Calculated properties

According to DFT-r2SCAN, the hafnium molybdenum nitride HfMoN2 in #164 has an atomic volume of 11 Å³ per atom. According to DFT-PBE, intermetallic Ir5Sn7 in #107 (biaxially strained by -1.5% in the (001) plane) has a strain energy of 7.911 meV per atom and a half-trace of the in-plane stress tensor (compression negative) of -4.377 GPa. At the PET-OMAD-S (machine-learned potential) level, cubic antiperovskite Sr3NBi shows an atomic volume of 28 Å³ per atom. According to DFT-r2SCAN, La2NiZnS6 in R-3 (at 4 GPa) has a DOS at the Fermi level of 0.368 states/eV per atom.